Simulation summary

Within PET-OMAD-S (machine-learned potential), ordered LiTa0.5Nb0.5O3 in P4/m is found to have a lowest optical phonon at the zone centre (negative if imaginary) of -179.3 cm⁻¹. Within vdW-DF-C09, LiFeN in P63mc (+1.5% uniaxial deformation along [0001]) is found to have a lowest optical phonon at the zone centre (negative if imaginary) of 53.47 cm⁻¹. ordered InP0.25As0.5Sb0.25 in Pm was studied in GGA-PBEsol, where its lowest optical phonon at the zone centre (negative if imaginary) equals 32.30 cm⁻¹. Within PET-MAD-S 1.6 (machine-learned potential), BaAlSiH in P3m1 (-0.8% isotropic strain within the (0001) plane) is found to have a lowest optical phonon at the zone centre (negative if imaginary) of 140.2 cm⁻¹. Within LDA, InGaNAs in R3m is found to have a lowest optical phonon at the zone centre (negative if imaginary) of 71.79 cm⁻¹. A 2D form of MoS2 (uniaxially strained in-plane by +0.8%, normal to a shortest lattice vector) was studied in REBO (force field), where its lowest optical phonon at the zone centre (negative if imaginary) equals 282.2 cm⁻¹. Within GGA-PBEsol, tetragonal ZrOS in P4/nmm (+3% uniaxial strain along [110], other dimensions held) is found to have a lowest optical phonon at the zone centre (negative if imaginary) of 159.1 cm⁻¹. Within GGA-PBE, GeSe2 in I-42d (+3% uniaxial deformation along [001]) is found to have a lowest optical phonon at the zone centre (negative if imaginary) of 46.10 cm⁻¹.